First-principles data

In2ScGaO6 (R3) / GGA-PBE / formation energy from the elements -2.1 eV per atom
Ge2Si (Imma) / r²SCAN / formation energy from the elements 0.0 eV per atom
PdSbTe (P2_13) / r²SCAN (remark: doubtful: it includes the strain energy of another functional's geometry) / formation energy from the elements -0.4 eV per atom
ZrCuSiP (P4/nmm) / LDA (remark: doubtful: it includes the strain energy of another functional's geometry) / formation energy from the elements -0.8 eV per atom
HfZrO4 (Pmmn) / GGA-PBEsol / formation energy from the elements -3.6 eV per atom
PdPtAs4 (P2_1/c) / optB88-vdW (remark: doubtful: it includes the strain energy of another functional's geometry) / formation energy from the elements -0.4 eV per atom
LiBeAs (P4/nmm) / SCAN (remark: doubtful: it includes the strain energy of another functional's geometry) / formation energy from the elements -0.6 eV per atom
Ga3PAsSb (P3m1) / SevenNet-l3i5 (machine-learned potential) / formation energy from the elements -0.3 eV per atom